Calculated properties

S solute at the Σ5(210)[001] STGB in fcc Ag, solute concentration at the boundary of 1 atom/0.75 nm² | r2SCAN meta-GGA (remark: not checked against measurements) | free-surface segregation energy from a substitutional site in bulk Ag (negative if bound) (solute at its most stable site on either fracture surface): -1.40 eV
bare (110) face of molybdenum, reaction thiophene → C4H4S* (with its ring open), 1.12 nm² of surface per supercell | r2SCAN+rVV10 (remark: this method missed its lab check on barriers; the saddle may be that of another motion) | activation barrier (from the adsorbed state): 0.05 eV | transition-state energy (relative to the separated reactants): -2.82 eV
In-Ga-O in the amorphous phase (In:Ga at. ratio 1:5), Ga atom (bonded to 5 O at 1.87 to 1.97 Å), quenched, defect-free, sample ID 1 | r2SCAN with semicore states (remark: such values missed their lab check; a learned potential made the glass) | quadrupole coupling C_Q of ⁷¹Ga: 11.6 MHz
H dopant on the O site at the 180° (010) domain wall in orthorhombic Pca2_1 HfO2, sign-flipped tetragonal distortion, zero polar-layer shift, Pbca-like at the wall, q = +1, defect at x = 0.25, y = 0.25, z = 0.25 of the nonpolar parent cell, 4-fold O site, areal density 1/(53 Å²) on the wall, wall migration with oxygen passing through the plane of cations | r2SCAN on r2SCAN+rVV10 geometries (remark: not checked against measurements; uncorrected for its images' field, which can attract the wall) | barrier for the wall to step through the defect (easier direction): 1.035 eV | barrier for the wall to step through the defect (harder direction): 1.073 eV | highest overall climb for the wall to pass the defect (easier direction): 1.097 eV | highest overall climb for the wall to pass the defect (harder direction): 1.098 eV
AlN (wurtzite), La content 4.17% of cation sites, zero stress, single Al46La2N48 SQS, monodomain state | r2SCAN+rVV10 (remark: this method missed its lab check) | piezoelectric constant d33: 5.7 pm/V | piezoelectric constant d31: -2.4 pm/V | piezoelectric constant d15: -3.9 pm/V | piezoelectric constant d33,f of a clamped film (along c): 4.33 pm/V
decomposition of surface-bound AlH3 to surface-bound AlH2 and hydrogen adatom on Rh(111) | harmonic transition-state theory on r2SCAN+rVV10//rev-vdW-DF2 (remark: the same calculation in rev-vdW-DF2 missed its lab check on barriers; a bond is so stretched that an adsorbate may be little more than its pieces; the slab's lower magnetic state isn't used) | log10 of the backward rate constant in s⁻¹ (300 °C, per site at unit coverages): 12.7
a-In–Ga–Zn–O with cation ratio In:Ga:Zn = 1:3:2, H atom (of a hydroxyl; nearest O at 0.974 and 2.01 Å; its O has Zn at 2.07 Å (which has 4 O), In at 2.12 Å (5 O)) at interstitial H (charge +1; as a hydroxyl; nearest metals Zn at 2.4 Å, Zn at 2.5 Å, In at 2.6 Å, Ga at 2.6 Å and In at 2.7 Å) | r2SCAN meta-GGA (remark: such values missed their lab check, which had only other elements; a learned potential made the glass) | quadrupole coupling C_Q of ²H: 0.266 MHz | field-gradient asymmetry η: 0.03
bare Si(100) p(2×2) surface with tilted dimers, C atom (bonded to 3 H and O) of intact adsorbed MeOH, coverage = 0.85/nm2 | PBEsol ΔSCF on r2SCAN+rVV10 geometries (remark: less sure, as electrons probably drifted into a level that the hole pulls down) | core-level C 1s binding energy (from the vacuum level of the adsorbate-free surface, calibrated to one measured line): 292.08 eV
bilayer of α-In2Se3-type Ga2S3 (fourfold side down) on α-In2Se3-type Ga2S3 (fourfold side up) sliding from AcBbA BcCaB to AcBbA CaAbC stacking, stacking written from the bottom layer up, anion sites capitalized | optB86b-vdW (remark: the same calculation in r2SCAN+rVV10 missed its lab check; sensitive to the choice of valence shells) | width of a shear domain wall (Frenkel-Kontorova model): 4.06 nm
the gas-phase dissociation GeF3Cl → GeF3 + Cl | CCSD(T)//ωB97X-D3(BJ) (remark: not checked against measurements) | bond dissociation energy at 0 K: 4.08 eV
clean TiN(100) surface after uptake of 8.4 H atoms/nm², removal of one surface atom as TiH(g), periodic surface cell, 0.71 nm² in area | rev-vdW-DF2//r2SCAN+rVV10 (remark: not checked against measurements; a rebuilt layer, which a real surface needn't reach; an upper bound) | removal energy (at the easiest site found, with any ligands taken from the surface): 7.88 eV
zircon-type hafnium(IV) silicate, Hf vacancy (VHf), most stable geometry for each charge state | HSE06 hybrid DFT (remark: a doubtful state; an unsure charge correction; not checked against measurements) | relaxation volume (charge -4, Fermi level at the valence band top): 14.1 Å³ | relaxation volume (charge -4, Fermi level at the conduction band bottom): -1.7 Å³